Relaxed structures from a DFT study of the etch step (*O)3Si(CH3) + CF3(g) → (*O)3Si(CH2•) + CHF3(g) (CF3• taking H) on α-cristobalite SiO2(101) with 4.9 single silanols per nm²

They can include metastable forms, forms that only their symmetry keeps from distorting, and reference structures, such as a clean host or a free molecule. Many lattices were held, and may come from another functional. Learned potentials proposed many of the starting structures, and made any amorphous part.

A slab (2 C, 3 F, 18 H, 63 O and 32 Si atoms, net moment 1 μB), relaxed in r2SCAN+rVV10 with the first 40 atoms held:
118
Lattice="12.8567 0 0 -2.0524 12.6918 0 0 0 25" pbc="T T F"
H 7.08 2.814 6
H 3.353 5.987 6
H -0.375 9.16 6
H 8.755 12.333 6
H 1.73 0.184 6.474
H 10.859 3.357 6.474
H 7.132 6.53 6.474
H 3.405 9.703 6.474
O 5.86 1.102 7.332
O 2.133 4.275 7.332
O 11.262 7.448 7.332
O 7.535 10.621 7.332
Si 6.589 2.542 7.355
Si 2.862 5.715 7.355
Si -0.866 8.888 7.355
Si 8.264 12.061 7.355
Si 2.254 0.295 7.843
O 9.267 0.518 7.774
Si 11.383 3.467 7.843
O 5.539 3.691 7.774
Si 7.656 6.64 7.843
O 1.812 6.864 7.774
Si 3.929 9.813 7.843
O 10.941 10.037 7.774
O 0 2.816 7.898
O 9.129 5.989 7.898
O 5.402 9.162 7.898
O 1.675 12.335 7.898
Si 5.232 0.017 8.345
O 2.383 1.84 8.29
Si 1.505 3.19 8.345
O 11.512 5.013 8.29
Si 10.634 6.363 8.345
O 7.785 8.186 8.29
Si 6.907 9.536 8.345
O 4.058 11.358 8.29
O 7.806 2.577 8.414
O 4.078 5.75 8.414
O 0.351 8.923 8.414
O 9.481 12.096 8.414
Si 10.776 11.238 8.849
Si 9.108 1.722 8.85
O 10.41 2.678 8.864
Si 5.378 4.891 8.853
O 6.68 5.848 8.865
Si 1.65 8.065 8.856
O 2.953 9.02 8.867
O -0.772 12.187 8.869
O 5.261 0.625 9.839
O 1.54 3.841 9.819
O 10.676 7.014 9.817
O 6.903 10.165 9.834
O 5.19 4.298 10.345
O 10.529 10.666 10.339
O 8.936 1.157 10.352
O 1.445 7.508 10.36
O 0.139 2.124 11.213
O 9.182 5.354 11.191
Si 9.986 6.759 11.245
Si 4.623 0.396 11.3
Si 0.879 3.566 11.259
O 5.454 8.539 11.302
Si 6.255 9.948 11.298
O 1.77 11.676 11.314
O 3.594 1.608 11.606
O -0.172 4.743 11.6
O 8.976 7.971 11.572
O 5.273 11.175 11.661
Si 9.426 1.395 11.878
Si 5.671 4.521 11.878
Si 1.916 7.677 11.902
Si 11.042 10.837 11.862
O -0.346 10.185 12.006
O 10.897 0.775 12.125
O 7.147 3.915 12.124
O 3.39 7.067 12.118
O 9.556 2.965 12.239
O 5.781 6.09 12.228
Si 8.688 4.322 12.346
O 2.008 9.232 12.348
O -1.662 12.394 12.273
O 5.772 0.432 12.432
Si 12.453 1.107 12.36
O 2.038 3.602 12.387
O 11.138 6.748 12.382
Si 4.931 7.455 12.397
O 7.44 9.946 12.403
Si 1.169 10.611 12.369
Si 3.359 2.737 12.744
Si -0.406 5.873 12.741
O 8.378 0.645 12.841
O 4.628 3.735 12.837
O 0.869 6.864 12.834
Si 8.744 9.06 12.751
O 10.021 10.059 12.848
Si 5.072 12.298 12.833
O -0.158 1.806 13.816
O 8.911 5.039 13.798
O 1.281 11.355 13.822
O 5.088 8.047 13.897
H 0.758 1.782 14.136
H 9.815 4.988 14.146
O 8.429 8.292 14.149
O 3.001 2.011 14.162
O -0.768 5.152 14.157
H 8.668 7.356 14.199
H 5.987 8.174 14.228
H 3.398 1.145 14.312
H -0.415 4.265 14.303
H 4.093 10.804 14.499
C 4.895 11.546 14.493
H 1.029 10.848 14.598
H 5.82 11.044 14.787
C 9.093 12.185 15.131
F 8.356 11.091 15.24
H 4.671 12.309 15.243
F 10.302 11.988 15.632
F 10.55 0.52 15.707

A slab (2 C, 3 F, 18 H, 63 O and 32 Si atoms, net moment 1 μB), relaxed in r2SCAN+rVV10 with the first 40 atoms held:
118
Lattice="12.8567 0 0 -2.0524 12.6918 0 0 0 25" pbc="T T F"
H 7.08 2.814 6
H 3.353 5.987 6
H -0.375 9.16 6
H 8.755 12.333 6
H 1.73 0.184 6.474
H 10.859 3.357 6.474
H 7.132 6.53 6.474
H 3.405 9.703 6.474
O 5.86 1.102 7.332
O 2.133 4.275 7.332
O 11.262 7.448 7.332
O 7.535 10.621 7.332
Si 6.589 2.542 7.355
Si 2.862 5.715 7.355
Si -0.866 8.888 7.355
Si 8.264 12.061 7.355
Si 2.254 0.295 7.843
O 9.267 0.518 7.774
Si 11.383 3.467 7.843
O 5.539 3.691 7.774
Si 7.656 6.64 7.843
O 1.812 6.864 7.774
Si 3.929 9.813 7.843
O 10.941 10.037 7.774
O 0 2.816 7.898
O 9.129 5.989 7.898
O 5.402 9.162 7.898
O 1.675 12.335 7.898
Si 5.232 0.017 8.345
O 2.383 1.84 8.29
Si 1.505 3.19 8.345
O 11.512 5.013 8.29
Si 10.634 6.363 8.345
O 7.785 8.186 8.29
Si 6.907 9.536 8.345
O 4.058 11.358 8.29
O 7.806 2.577 8.414
O 4.078 5.75 8.414
O 0.351 8.923 8.414
O 9.481 12.096 8.414
Si 9.108 1.722 8.85
Si 10.776 11.238 8.849
O 10.41 2.678 8.864
Si 5.378 4.891 8.853
O 6.68 5.848 8.865
Si 1.65 8.065 8.855
O 2.953 9.02 8.867
O -0.772 12.187 8.869
O 5.26 0.626 9.839
O 1.54 3.839 9.82
O 10.676 7.014 9.817
O 6.903 10.165 9.834
O 5.19 4.298 10.345
O 10.529 10.665 10.34
O 8.936 1.157 10.351
O 1.445 7.506 10.359
O 0.137 2.124 11.215
O 9.184 5.353 11.193
Si 9.986 6.759 11.245
Si 4.621 0.397 11.299
Si 0.879 3.565 11.26
O 5.454 8.537 11.3
Si 6.254 9.947 11.297
O 1.765 11.678 11.312
O 3.594 1.609 11.605
O -0.171 4.744 11.601
O 8.975 7.97 11.574
O 5.271 11.172 11.66
Si 9.425 1.393 11.878
Si 5.672 4.52 11.877
Si 1.917 7.677 11.9
Si 11.042 10.837 11.862
O -0.346 10.184 12.006
O 10.896 0.772 12.123
O 7.147 3.914 12.125
O 3.391 7.066 12.118
O 9.556 2.964 12.24
O 5.782 6.09 12.228
Si 8.689 4.32 12.348
O 2.01 9.233 12.342
O -1.662 12.393 12.274
O 5.77 0.43 12.431
Si 12.451 1.105 12.361
O 2.038 3.602 12.389
O 11.139 6.749 12.381
Si 4.932 7.455 12.396
O 7.439 9.946 12.403
Si 1.169 10.61 12.367
Si 3.36 2.737 12.744
Si -0.405 5.875 12.74
O 8.376 0.642 12.838
O 4.628 3.735 12.837
O 0.87 6.866 12.834
Si 8.744 9.06 12.752
O 10.021 10.058 12.849
Si 5.07 12.296 12.832
O -0.163 1.803 13.818
O 8.912 5.038 13.799
O 1.284 11.352 13.821
O 5.09 8.048 13.896
H 0.751 1.775 14.142
H 9.816 4.986 14.147
O 3.004 2.011 14.163
O -0.768 5.156 14.158
H 8.669 7.357 14.201
H 5.989 8.175 14.225
O 8.428 8.292 14.15
H 3.405 1.147 14.315
H -0.409 4.273 14.309
H 4.084 10.808 14.497
C 4.89 11.545 14.492
H 1.053 10.836 14.598
H 5.812 11.039 14.787
C 8.992 12.218 15.096
F 8.308 11.091 15.222
H 4.669 12.311 15.241
F 10.309 0.564 15.45
F 10.114 12.163 15.795

A slab (2 C, 3 F, 18 H, 63 O and 32 Si atoms, net moment 1 μB), relaxed in r2SCAN+rVV10 with the first 40 atoms held:
118
Lattice="12.8567 0 0 -2.0524 12.6918 0 0 0 25" pbc="T T F"
H 7.08 2.814 6
H 3.353 5.987 6
H -0.375 9.16 6
H 8.755 12.333 6
H 1.73 0.184 6.474
H 10.859 3.357 6.474
H 7.132 6.53 6.474
H 3.405 9.703 6.474
O 5.86 1.102 7.332
O 2.133 4.275 7.332
O 11.262 7.448 7.332
O 7.535 10.621 7.332
Si 6.589 2.542 7.355
Si 2.862 5.715 7.355
Si -0.866 8.888 7.355
Si 8.264 12.061 7.355
Si 2.254 0.295 7.843
O 9.267 0.518 7.774
Si 11.383 3.467 7.843
O 5.539 3.691 7.774
Si 7.656 6.64 7.843
O 1.812 6.864 7.774
Si 3.929 9.813 7.843
O 10.941 10.037 7.774
O 0 2.816 7.898
O 9.129 5.989 7.898
O 5.402 9.162 7.898
O 1.675 12.335 7.898
Si 5.232 0.017 8.345
O 2.383 1.84 8.29
Si 1.505 3.19 8.345
O 11.512 5.013 8.29
Si 10.634 6.363 8.345
O 7.785 8.186 8.29
Si 6.907 9.536 8.345
O 4.058 11.358 8.29
O 7.806 2.577 8.414
O 4.078 5.75 8.414
O 0.351 8.923 8.414
O 9.481 12.096 8.414
Si 9.109 1.722 8.849
Si 10.776 11.238 8.849
O 10.409 2.679 8.864
Si 5.378 4.891 8.854
O 6.68 5.848 8.865
Si 1.65 8.065 8.856
O 2.954 9.02 8.867
O -0.772 12.187 8.868
O 5.262 0.626 9.839
O 1.539 3.839 9.82
O 10.676 7.013 9.817
O 6.899 10.166 9.834
O 5.19 4.299 10.345
O 10.532 10.671 10.342
O 8.942 1.155 10.35
O 1.448 7.507 10.361
O 0.123 2.129 11.209
O 9.176 5.358 11.194
Si 9.985 6.759 11.246
Si 4.623 0.395 11.3
Si 0.875 3.566 11.259
O 5.461 8.535 11.308
Si 6.252 9.949 11.297
O 1.77 11.675 11.311
O 3.596 1.606 11.607
O -0.172 4.748 11.597
O 8.976 7.974 11.567
O 5.262 11.169 11.66
Si 9.427 1.399 11.876
Si 5.669 4.518 11.879
Si 1.916 7.678 11.904
Si 11.045 10.846 11.866
O -0.345 10.194 12.014
O 10.892 0.768 12.142
O 7.145 3.912 12.124
O 3.391 7.071 12.125
O 9.558 2.969 12.232
O 5.78 6.087 12.233
Si 8.685 4.322 12.349
O 2.007 9.233 12.347
O -1.664 12.403 12.278
O 5.777 0.43 12.43
Si 12.451 1.116 12.365
O 2.034 3.595 12.387
O 11.136 6.749 12.383
Si 4.933 7.453 12.403
O 7.444 9.963 12.398
Si 1.173 10.615 12.374
Si 3.357 2.733 12.748
Si -0.407 5.873 12.742
Si 8.744 9.064 12.741
O 8.376 0.648 12.836
O 4.624 3.734 12.836
O 0.867 6.865 12.834
O 10.014 10.069 12.845
Si 5.075 12.297 12.828
O -0.171 1.828 13.813
O 8.91 5.032 13.801
O 1.296 11.363 13.821
O 5.097 8.049 13.902
O 8.412 8.316 14.145
H 0.725 1.762 14.174
O 3.005 2.01 14.165
H 9.809 4.968 14.158
O -0.768 5.148 14.155
H 8.7 7.4 14.244
H 5.999 8.169 14.23
H 8.342 11.857 14.169
H 3.412 1.149 14.324
H -0.421 4.258 14.298
C 4.958 11.544 14.476
H 4.599 10.528 14.623
H 1.102 10.847 14.608
C 8.556 12.004 15.23
H 5.245 12.072 15.38
F 9.873 11.911 15.472
F 10.193 0.522 15.631
F 7.931 11.08 15.976

A slab (2 C, 3 F, 18 H, 63 O and 32 Si atoms, net moment 1 μB), relaxed in r2SCAN+rVV10 with the first 40 atoms held:
118
Lattice="12.8567 0 0 -2.0524 12.6918 0 0 0 25" pbc="T T F"
H 7.08 2.814 6
H 3.353 5.987 6
H -0.375 9.16 6
H 8.755 12.333 6
H 1.73 0.184 6.474
H 10.859 3.357 6.474
H 7.132 6.53 6.474
H 3.405 9.703 6.474
O 5.86 1.102 7.332
O 2.133 4.275 7.332
O 11.262 7.448 7.332
O 7.535 10.621 7.332
Si 6.589 2.542 7.355
Si 2.862 5.715 7.355
Si -0.866 8.888 7.355
Si 8.264 12.061 7.355
Si 2.254 0.295 7.843
O 9.267 0.518 7.774
Si 11.383 3.467 7.843
O 5.539 3.691 7.774
Si 7.656 6.64 7.843
O 1.812 6.864 7.774
Si 3.929 9.813 7.843
O 10.941 10.037 7.774
O 0 2.816 7.898
O 9.129 5.989 7.898
O 5.402 9.162 7.898
O 1.675 12.335 7.898
Si 5.232 0.017 8.345
O 2.383 1.84 8.29
Si 1.505 3.19 8.345
O 11.512 5.013 8.29
Si 10.634 6.363 8.345
O 7.785 8.186 8.29
Si 6.907 9.536 8.345
O 4.058 11.358 8.29
O 7.806 2.577 8.414
O 4.078 5.75 8.414
O 0.351 8.923 8.414
O 9.481 12.096 8.414
Si 9.109 1.722 8.849
Si 10.777 11.239 8.849
O 10.409 2.679 8.864
Si 5.378 4.891 8.853
O 6.68 5.848 8.865
Si 1.65 8.065 8.856
O 2.954 9.02 8.867
O -0.771 12.188 8.868
O 5.26 0.625 9.839
O 1.537 3.836 9.821
O 10.673 7.012 9.818
O 6.895 10.169 9.833
O 5.19 4.297 10.345
O 10.535 10.672 10.342
O 8.945 1.152 10.35
O 1.448 7.506 10.361
O 0.116 2.129 11.212
O 9.178 5.353 11.195
Si 9.983 6.756 11.247
Si 4.619 0.396 11.299
Si 0.871 3.564 11.259
O 5.461 8.532 11.304
Si 6.247 9.948 11.295
O 1.77 11.674 11.312
O 3.591 1.606 11.606
O -0.173 4.749 11.595
O 8.969 7.967 11.57
O 5.252 11.164 11.664
Si 9.427 1.395 11.877
Si 5.668 4.517 11.879
Si 1.916 7.677 11.904
Si 11.046 10.848 11.866
O -0.344 10.195 12.019
O 7.144 3.91 12.125
O 3.391 7.07 12.124
O 10.89 0.764 12.151
O 9.556 2.964 12.233
O 5.78 6.085 12.231
O 2.008 9.232 12.346
O -1.663 12.405 12.279
O 5.773 0.435 12.429
Si 12.449 1.116 12.372
O 2.03 3.594 12.387
Si 8.685 4.318 12.35
O 11.134 6.75 12.384
Si 4.933 7.451 12.401
O 7.441 9.964 12.393
Si 1.174 10.614 12.376
Si 3.354 2.734 12.746
Si -0.408 5.873 12.741
Si 8.741 9.065 12.737
O 8.372 0.642 12.833
O 4.622 3.734 12.834
O 0.866 6.865 12.834
O 10.014 10.064 12.838
Si 5.068 12.297 12.828
O -0.166 1.834 13.815
O 8.909 5.026 13.803
O 1.303 11.36 13.823
O 5.1 8.049 13.898
O 8.402 8.331 14.147
H 0.733 1.769 14.171
O 3.002 2.012 14.165
H 9.809 4.963 14.157
O -0.768 5.147 14.154
H 6.001 8.164 14.227
H 8.099 11.735 14.152
H 3.418 1.157 14.331
H -0.42 4.258 14.296
H 8.71 7.424 14.268
C 4.936 11.545 14.477
H 4.609 10.518 14.617
H 1.101 10.846 14.61
C 8.402 11.962 15.177
F 9.737 11.896 15.307
H 5.175 12.086 15.388
F 10.062 0.504 15.523
F 7.857 11.093 16.041

A slab (2 C, 3 F, 18 H, 63 O and 32 Si atoms, net moment 1 μB), relaxed in r2SCAN+rVV10 with the first 40 atoms held:
118
Lattice="12.8567 0 0 -2.0524 12.6918 0 0 0 25" pbc="T T F"
H 7.08 2.814 6
H 3.353 5.987 6
H -0.375 9.16 6
H 8.755 12.333 6
H 1.73 0.184 6.474
H 10.859 3.357 6.474
H 7.132 6.53 6.474
H 3.405 9.703 6.474
O 5.86 1.102 7.332
O 2.133 4.275 7.332
O 11.262 7.448 7.332
O 7.535 10.621 7.332
Si 6.589 2.542 7.355
Si 2.862 5.715 7.355
Si -0.866 8.888 7.355
Si 8.264 12.061 7.355
Si 2.254 0.295 7.843
O 9.267 0.518 7.774
Si 11.383 3.467 7.843
O 5.539 3.691 7.774
Si 7.656 6.64 7.843
O 1.812 6.864 7.774
Si 3.929 9.813 7.843
O 10.941 10.037 7.774
O 0 2.816 7.898
O 9.129 5.989 7.898
O 5.402 9.162 7.898
O 1.675 12.335 7.898
Si 5.232 0.017 8.345
O 2.383 1.84 8.29
Si 1.505 3.19 8.345
O 11.512 5.013 8.29
Si 10.634 6.363 8.345
O 7.785 8.186 8.29
Si 6.907 9.536 8.345
O 4.058 11.358 8.29
O 7.806 2.577 8.414
O 4.078 5.75 8.414
O 0.351 8.923 8.414
O 9.481 12.096 8.414
Si 9.108 1.722 8.849
Si 10.777 11.238 8.85
O 10.41 2.678 8.864
Si 5.378 4.891 8.853
O 6.68 5.848 8.865
Si 1.65 8.065 8.856
O 2.954 9.02 8.867
O -0.771 12.188 8.868
O 5.258 0.628 9.838
O 1.54 3.839 9.82
O 10.678 7.011 9.817
O 6.897 10.166 9.835
O 5.19 4.3 10.345
O 10.534 10.673 10.343
O 8.937 1.155 10.351
O 1.447 7.507 10.361
O 0.122 2.128 11.204
O 9.178 5.353 11.193
Si 9.985 6.756 11.244
Si 4.617 0.399 11.297
Si 0.874 3.565 11.257
O 5.458 8.533 11.308
Si 6.25 9.946 11.298
O 1.769 11.676 11.313
O 3.588 1.608 11.606
O -0.174 4.747 11.595
O 8.974 7.971 11.562
O 5.257 11.165 11.664
Si 9.421 1.396 11.877
Si 5.667 4.519 11.88
Si 1.914 7.677 11.904
Si 11.042 10.847 11.869
O -0.346 10.197 12.019
O 10.889 0.768 12.138
O 7.143 3.913 12.126
O 3.388 7.069 12.124
O 9.551 2.964 12.239
O 5.778 6.087 12.235
Si 8.684 4.322 12.35
O 2.005 9.232 12.347
O -1.67 12.404 12.283
O 5.776 0.441 12.421
Si 12.447 1.119 12.363
O 2.03 3.595 12.388
O 11.134 6.748 12.384
Si 4.93 7.453 12.404
O 7.441 9.957 12.399
Si 1.173 10.615 12.376
Si 3.354 2.735 12.748
Si -0.409 5.871 12.741
Si 8.742 9.058 12.74
O 8.376 0.636 12.838
O 4.622 3.734 12.835
O 0.865 6.864 12.834
O 10.01 10.066 12.843
Si 5.064 12.297 12.827
O -0.179 1.842 13.805
O 8.91 5.035 13.801
O 1.301 11.36 13.824
O 5.089 8.05 13.902
O 8.416 8.3 14.139
H 8.266 11.901 14.056
H 0.712 1.765 14.178
O 3.004 2.013 14.167
H 9.809 4.974 14.155
O -0.768 5.143 14.153
H 8.69 7.377 14.223
H 5.988 8.178 14.233
H 3.419 1.158 14.332
H -0.428 4.249 14.288
C 4.898 11.546 14.473
H 4.5 10.545 14.611
H 1.117 10.842 14.611
C 8.488 11.998 15.121
F 9.813 11.965 15.338
H 5.2 12.057 15.382
F 10.069 0.467 15.599
F 7.929 10.998 15.819

A slab (2 C, 3 F, 18 H, 63 O and 32 Si atoms, net moment 1 μB), relaxed in r2SCAN+rVV10 with the first 40 atoms held:
118
Lattice="12.8567 0 0 -2.0524 12.6918 0 0 0 25" pbc="T T F"
H 7.08 2.814 6
H 3.353 5.987 6
H -0.375 9.16 6
H 8.755 12.333 6
H 1.73 0.184 6.474
H 10.859 3.357 6.474
H 7.132 6.53 6.474
H 3.405 9.703 6.474
O 5.86 1.102 7.332
O 2.133 4.275 7.332
O 11.262 7.448 7.332
O 7.535 10.621 7.332
Si 6.589 2.542 7.355
Si 2.862 5.715 7.355
Si -0.866 8.888 7.355
Si 8.264 12.061 7.355
Si 2.254 0.295 7.843
O 9.267 0.518 7.774
Si 11.383 3.467 7.843
O 5.539 3.691 7.774
Si 7.656 6.64 7.843
O 1.812 6.864 7.774
Si 3.929 9.813 7.843
O 10.941 10.037 7.774
O 0 2.816 7.898
O 9.129 5.989 7.898
O 5.402 9.162 7.898
O 1.675 12.335 7.898
Si 5.232 0.017 8.345
O 2.383 1.84 8.29
Si 1.505 3.19 8.345
O 11.512 5.013 8.29
Si 10.634 6.363 8.345
O 7.785 8.186 8.29
Si 6.907 9.536 8.345
O 4.058 11.358 8.29
O 7.806 2.577 8.414
O 4.078 5.75 8.414
O 0.351 8.923 8.414
O 9.481 12.096 8.414
Si 9.109 1.722 8.85
Si 10.776 11.238 8.849
O 10.41 2.678 8.864
Si 5.377 4.891 8.852
O 6.68 5.848 8.865
Si 1.65 8.065 8.855
O 2.953 9.021 8.867
O -0.772 12.187 8.868
O 5.257 0.624 9.842
O 1.537 3.84 9.819
O 10.674 7.017 9.816
O 6.905 10.165 9.834
O 5.181 4.297 10.341
O 10.532 10.666 10.339
O 8.945 1.153 10.352
O 1.451 7.5 10.357
O 0.137 2.13 11.223
O 9.172 5.363 11.185
Si 9.983 6.763 11.246
Si 4.615 0.407 11.302
Si 0.875 3.572 11.259
O 5.439 8.555 11.305
Si 6.252 9.956 11.295
O 1.76 11.69 11.328
O 3.598 1.626 11.61
O -0.176 4.751 11.597
O 8.973 7.976 11.575
O 5.278 11.196 11.643
Si 9.437 1.404 11.875
Si 5.67 4.529 11.869
Si 1.917 7.676 11.9
Si 11.043 10.843 11.863
O -0.347 10.187 12.014
O 10.901 0.783 12.146
O 7.142 3.914 12.107
O 3.39 7.068 12.129
O 9.552 2.976 12.225
O 5.788 6.101 12.206
Si 8.681 4.329 12.34
O 2.012 9.235 12.329
O -1.658 12.399 12.27
O 5.767 0.439 12.436
Si 12.46 1.113 12.375
O 2.035 3.616 12.387
O 11.135 6.751 12.382
Si 4.932 7.459 12.396
O 7.433 9.956 12.403
Si 1.169 10.609 12.373
Si 3.359 2.758 12.746
Si -0.409 5.876 12.743
Si 8.742 9.071 12.747
O 8.387 0.646 12.84
O 4.627 3.756 12.838
O 0.864 6.871 12.833
O 10.016 10.068 12.846
Si 5.071 12.314 12.814
O -0.14 1.804 13.83
O 8.895 5.058 13.784
O 1.291 11.33 13.837
O 5.111 8.039 13.9
H 0.78 1.795 14.136
O 2.997 2.041 14.166
H 9.759 4.916 14.198
O -0.755 5.153 14.16
H 8.69 7.394 14.228
H 6.017 8.141 14.219
O 8.418 8.319 14.153
H -0.419 4.258 14.298
H 3.443 1.207 14.357
C 4.897 11.555 14.461
H 1.039 10.803 14.6
H 5.719 11.043 14.955
H 3.942 11.485 14.97
F 9.827 2.416 15.187
F 7.652 2.457 15.182
H 8.706 0.777 15.468
C 8.724 1.844 15.7
F 8.727 2.05 17.024

A slab (2 C, 3 F, 18 H, 63 O and 32 Si atoms, net moment 1 μB), relaxed in r2SCAN+rVV10 with the first 40 atoms held:
118
Lattice="12.8567 0 0 -2.0524 12.6918 0 0 0 25" pbc="T T F"
H 7.08 2.814 6
H 3.353 5.987 6
H -0.375 9.16 6
H 8.755 12.333 6
H 1.73 0.184 6.474
H 10.859 3.357 6.474
H 7.132 6.53 6.474
H 3.405 9.703 6.474
O 5.86 1.102 7.332
O 2.133 4.275 7.332
O 11.262 7.448 7.332
O 7.535 10.621 7.332
Si 6.589 2.542 7.355
Si 2.862 5.715 7.355
Si -0.866 8.888 7.355
Si 8.264 12.061 7.355
Si 2.254 0.295 7.843
O 9.267 0.518 7.774
Si 11.383 3.467 7.843
O 5.539 3.691 7.774
Si 7.656 6.64 7.843
O 1.812 6.864 7.774
Si 3.929 9.813 7.843
O 10.941 10.037 7.774
O 0 2.816 7.898
O 9.129 5.989 7.898
O 5.402 9.162 7.898
O 1.675 12.335 7.898
Si 5.232 0.017 8.345
O 2.383 1.84 8.29
Si 1.505 3.19 8.345
O 11.512 5.013 8.29
Si 10.634 6.363 8.345
O 7.785 8.186 8.29
Si 6.907 9.536 8.345
O 4.058 11.358 8.29
O 7.806 2.577 8.414
O 4.078 5.75 8.414
O 0.351 8.923 8.414
O 9.481 12.096 8.414
Si 10.776 11.238 8.849
Si 9.108 1.722 8.85
O 10.41 2.678 8.864
Si 5.378 4.891 8.853
O 6.68 5.848 8.865
Si 1.65 8.066 8.855
O 2.954 9.021 8.867
O -0.772 12.187 8.869
O 5.261 0.626 9.839
O 1.541 3.841 9.819
O 10.677 7.014 9.817
O 6.903 10.165 9.834
O 5.189 4.298 10.345
O 10.529 10.664 10.339
O 8.937 1.158 10.352
O 1.446 7.507 10.36
O 0.143 2.123 11.215
O 9.186 5.351 11.191
Si 9.987 6.757 11.245
Si 4.625 0.397 11.3
Si 0.881 3.566 11.259
O 5.455 8.536 11.299
Si 6.255 9.946 11.297
O 1.771 11.677 11.314
O 3.595 1.608 11.606
O -0.17 4.743 11.602
O 8.974 7.967 11.573
O 5.271 11.17 11.662
Si 9.427 1.393 11.879
Si 5.672 4.52 11.877
Si 1.918 7.678 11.901
Si 11.043 10.834 11.861
O -0.344 10.184 12.004
O 10.9 0.775 12.124
O 7.148 3.914 12.123
O 3.391 7.067 12.118
O 9.556 2.963 12.244
O 5.782 6.089 12.228
Si 8.689 4.32 12.347
O 2.011 9.233 12.345
O -1.661 12.391 12.273
O 5.775 0.432 12.431
Si 12.456 1.105 12.36
O 2.041 3.604 12.387
O 11.139 6.748 12.381
Si 4.933 7.455 12.395
O 7.44 9.944 12.401
Si 1.17 10.611 12.368
Si 3.361 2.737 12.744
Si -0.405 5.874 12.741
O 8.382 0.638 12.84
O 4.63 3.734 12.838
O 0.869 6.866 12.833
Si 8.744 9.058 12.751
O 10.023 10.054 12.847
Si 5.073 12.295 12.833
O -0.153 1.802 13.817
O 8.91 5.041 13.797
O 1.281 11.355 13.821
O 5.093 8.049 13.894
H 0.764 1.781 14.133
H 9.812 4.988 14.148
O 8.429 8.29 14.15
O 3.001 2.012 14.162
O -0.766 5.154 14.158
H 8.666 7.354 14.197
H 5.993 8.171 14.224
H 3.396 1.144 14.312
H -0.41 4.27 14.307
H 4.069 10.827 14.504
C 4.891 11.547 14.494
H 1.029 10.846 14.596
H 5.804 11.022 14.783
C 9.066 12.207 15.08
F 8.343 11.1 15.162
H 4.69 12.317 15.245
F 10.424 0.56 15.489
F 10.194 12.081 15.76

A slab (1 C, 17 H, 63 O and 32 Si atoms, net moment 1 μB), relaxed in r2SCAN+rVV10 with the first 40 atoms held:
113
Lattice="12.8567 0 0 -2.0524 12.6918 0 0 0 25" pbc="T T F"
H 7.08 2.814 6
H 3.353 5.987 6
H -0.375 9.16 6
H 8.755 12.333 6
H 1.73 0.184 6.474
H 10.859 3.357 6.474
H 7.132 6.53 6.474
H 3.405 9.703 6.474
O 5.86 1.102 7.332
O 2.133 4.275 7.332
O 11.262 7.448 7.332
O 7.535 10.621 7.332
Si 6.589 2.542 7.355
Si 2.862 5.715 7.355
Si -0.866 8.888 7.355
Si 8.264 12.061 7.355
Si 2.254 0.295 7.843
O 9.267 0.518 7.774
Si 11.383 3.467 7.843
O 5.539 3.691 7.774
Si 7.656 6.64 7.843
O 1.812 6.864 7.774
Si 3.929 9.813 7.843
O 10.941 10.037 7.774
O 0 2.816 7.898
O 9.129 5.989 7.898
O 5.402 9.162 7.898
O 1.675 12.335 7.898
Si 5.232 0.017 8.345
O 2.383 1.84 8.29
Si 1.505 3.19 8.345
O 11.512 5.013 8.29
Si 10.634 6.363 8.345
O 7.785 8.186 8.29
Si 6.907 9.536 8.345
O 4.058 11.358 8.29
O 7.806 2.577 8.414
O 4.078 5.75 8.414
O 0.351 8.923 8.414
O 9.481 12.096 8.414
Si 10.776 11.238 8.849
Si 9.109 1.721 8.851
O 10.41 2.678 8.863
Si 5.378 4.891 8.853
O 6.68 5.848 8.865
Si 1.65 8.065 8.855
O 2.953 9.02 8.867
O -0.772 12.187 8.869
O 5.258 0.625 9.839
O 1.54 3.836 9.822
O 10.674 7.016 9.817
O 6.899 10.166 9.833
O 5.191 4.297 10.344
O 10.53 10.664 10.338
O 8.939 1.153 10.351
O 1.446 7.503 10.358
O 0.137 2.122 11.222
O 9.185 5.353 11.191
Si 9.986 6.759 11.246
Si 4.62 0.394 11.299
Si 0.88 3.562 11.262
O 5.453 8.54 11.304
Si 6.252 9.95 11.296
O 1.767 11.675 11.312
O 3.596 1.608 11.61
O -0.169 4.743 11.601
O 8.972 7.967 11.58
O 5.265 11.177 11.653
Si 9.431 1.392 11.877
Si 5.675 4.521 11.875
Si 1.919 7.674 11.899
Si 11.044 10.836 11.86
O -0.344 10.18 12.002
O 10.897 0.767 12.13
O 7.151 3.914 12.122
O 3.392 7.062 12.116
O 9.562 2.964 12.233
O 5.785 6.091 12.224
Si 8.693 4.318 12.345
O 2.013 9.23 12.339
O -1.657 12.392 12.271
O 5.773 0.426 12.429
Si 12.453 1.102 12.369
O 2.04 3.6 12.39
O 11.14 6.748 12.381
Si 4.932 7.453 12.396
O 7.44 9.953 12.396
Si 1.17 10.606 12.365
Si 3.364 2.739 12.747
Si -0.404 5.873 12.74
Si 8.743 9.067 12.748
O 8.374 0.653 12.841
O 4.632 3.737 12.835
O 0.87 6.864 12.834
O 10.024 10.057 12.844
Si 5.078 12.302 12.825
O -0.159 1.797 13.826
O 8.916 5.03 13.799
O 1.286 11.344 13.82
O 5.085 8.042 13.899
H 0.757 1.778 14.141
H 9.822 4.984 14.142
O 3.011 2.019 14.168
O -0.766 5.153 14.157
H 8.676 7.39 14.23
H 5.983 8.199 14.219
O 8.421 8.319 14.156
H 3.438 1.171 14.338
H -0.412 4.267 14.303
C 4.924 11.543 14.467
H 1.039 10.831 14.594
H 4.221 10.738 14.662
H 5.574 11.807 15.296
